Calculated properties

| crystal | symmetry | theory | result |
|---|---|---|---|
| K2Li4AsP | Pmm2 | r2SCAN + SOC | SOC-induced valence-band spin splitting 0.00 meV; energy separation of the spin-split conduction bands 0.00 meV |
| Al2Sn2S5 | Pna21 | r2SCAN + SOC | SOC-induced valence-band spin splitting 1 meV; energy separation of the spin-split conduction bands 38 meV |
| AgAuGa$_{2}$S$_{4}$ | I-4, tetragonal | r2SCAN + SOC | SOC-induced valence-band spin splitting 25 meV; valence-band linear Rashba/Dresselhaus spin-splitting coefficient 0.28 eV Å; energy separation of the spin-split conduction bands 0.00 meV; conduction-band spin-splitting constant α 0.21 eV Å |
| NaCa$_{2}$Br$_{5}$ | Cmcm, orthorhombic | r2SCAN + SOC | SOC-induced valence-band spin splitting 0.00 meV; valence-band linear Rashba/Dresselhaus spin-splitting coefficient 0.00 eV Å; energy separation of the spin-split conduction bands 0.00 meV; conduction-band spin-splitting constant α 0.00 eV Å |
| C$_{13}$H$_{11}$CdCl$_{2}$NO$_{5}$ | P2$_{1}$, monoclinic | r2SCAN + SOC | SOC-induced valence-band spin splitting 3 meV; energy separation of the spin-split conduction bands 0.00 meV |
| SrIn$_{2}$SnO$_{6}$ | R-3, rhombohedral | r2SCAN + SOC | SOC-induced valence-band spin splitting 0.00 meV; valence-band linear Rashba/Dresselhaus spin-splitting coefficient 0.00 eV Å; energy separation of the spin-split conduction bands 0.00 meV; conduction-band spin-splitting constant α 0.00 eV Å |
| C$_{8}$H$_{11}$N$_{3}$O$_{6}$S | P-1, triclinic | r2SCAN + SOC | SOC-induced valence-band spin splitting 0.00 meV; valence-band linear Rashba/Dresselhaus spin-splitting coefficient 0.00 eV Å; energy separation of the spin-split conduction bands 0.00 meV; conduction-band spin-splitting constant α 0.00 eV Å |
| SrPdO$_{3}$ | C222$_{1}$, orthorhombic | r2SCAN + SOC | SOC-induced valence-band spin splitting 23 meV; valence-band linear Rashba/Dresselhaus spin-splitting coefficient 0.12 eV Å; energy separation of the spin-split conduction bands 12 meV |
| K$_{2}$H$_{4}$TeO$_{6}$ | C2/c, monoclinic | r2SCAN + SOC | SOC-induced valence-band spin splitting 0.00 meV; valence-band linear Rashba/Dresselhaus spin-splitting coefficient 0.00 eV Å; energy separation of the spin-split conduction bands 0.00 meV; conduction-band spin-splitting constant α 0.00 eV Å |
| Ag5PSe4Cl2 | Amm2 | r2SCAN + SOC | SOC-induced valence-band spin splitting 0.00 meV; energy separation of the spin-split conduction bands 0.00 meV; conduction-band spin-splitting constant α 0.14 eV Å |
| CH3NH3SnI3 | Pm | r2SCAN + SOC | SOC-induced valence-band spin splitting 8 meV; valence-band linear Rashba/Dresselhaus spin-splitting coefficient 0.79 eV Å; energy separation of the spin-split conduction bands 38 meV; conduction-band spin-splitting constant α 1.3 eV Å |
| Gd2S3-type Sc$_{2}$O$_{3}$ | - | r2SCAN + SOC | SOC-induced valence-band spin splitting 0.00 meV; valence-band linear Rashba/Dresselhaus spin-splitting coefficient 0.00 eV Å; energy separation of the spin-split conduction bands 0.00 meV; conduction-band spin-splitting constant α 0.00 eV Å |
| CsPb2F5 | I4/mmm | r2SCAN + SOC | SOC-induced valence-band spin splitting 0.00 meV; valence-band linear Rashba/Dresselhaus spin-splitting coefficient 0.00 eV Å; energy separation of the spin-split conduction bands 0.00 meV; conduction-band spin-splitting constant α 0.00 eV Å |
| Cs2H2Po | C2/c | r2SCAN + SOC | SOC-induced valence-band spin splitting 0.00 meV; valence-band linear Rashba/Dresselhaus spin-splitting coefficient 0.00 eV Å; energy separation of the spin-split conduction bands 0.00 meV; conduction-band spin-splitting constant α 0.00 eV Å |
| C6H6AgBF4N4 | Pc | r2SCAN + SOC | SOC-induced valence-band spin splitting 0.00 meV; energy separation of the spin-split conduction bands 0.00 meV |
| Na$_{4}$PbSi$_{2}$Se$_{6}$ | C2, monoclinic | r2SCAN + SOC | SOC-induced valence-band spin splitting 32 meV; energy separation of the spin-split conduction bands 500 meV |
| C$_{7}$H$_{6}$FNO | P2$_{1}$/c, monoclinic | r2SCAN + SOC | SOC-induced valence-band spin splitting 0.00 meV; valence-band linear Rashba/Dresselhaus spin-splitting coefficient 0.00 eV Å; energy separation of the spin-split conduction bands 0.00 meV; conduction-band spin-splitting constant α 0.00 eV Å |
| CaMgSiO$_{4}$ | Pnma, orthorhombic | r2SCAN + SOC | SOC-induced valence-band spin splitting 0.00 meV; valence-band linear Rashba/Dresselhaus spin-splitting coefficient 0.00 eV Å; energy separation of the spin-split conduction bands 0.00 meV; conduction-band spin-splitting constant α 0.00 eV Å |
| C12H12FeN10O2 | P21/c | r2SCAN + SOC | SOC-induced valence-band spin splitting 0.00 meV; valence-band linear Rashba/Dresselhaus spin-splitting coefficient 0.00 eV Å; energy separation of the spin-split conduction bands 0.00 meV; conduction-band spin-splitting constant α 0.00 eV Å |
| AgPdF$_{3}$ | P2$_{1}$/m, monoclinic | r2SCAN + SOC | SOC-induced valence-band spin splitting 0.00 meV; valence-band linear Rashba/Dresselhaus spin-splitting coefficient 0.00 eV Å; energy separation of the spin-split conduction bands 0.00 meV; conduction-band spin-splitting constant α 0.00 eV Å |
| K$_{2}$AuH$_{3}$ | C2/c, monoclinic | r2SCAN + SOC | SOC-induced valence-band spin splitting 0.00 meV; valence-band linear Rashba/Dresselhaus spin-splitting coefficient 0.00 eV Å; energy separation of the spin-split conduction bands 0.00 meV; conduction-band spin-splitting constant α 0.00 eV Å |
| C$_{13}$H$_{9}$BrN$_{2}$O$_{2}$ | P2$_{1}$, monoclinic | r2SCAN + SOC | SOC-induced valence-band spin splitting 0.00 meV; energy separation of the spin-split conduction bands 0.00 meV |
| gamma-SeO$_{2}$ | Pmc2$_{1}$, orthorhombic | r2SCAN + SOC | SOC-induced valence-band spin splitting 5 meV; energy separation of the spin-split conduction bands 10 meV |
| chalcopyrite BeGeN$_{2}$ | - | r2SCAN + SOC | SOC-induced valence-band spin splitting 0.00 meV; energy separation of the spin-split conduction bands 0.00 meV |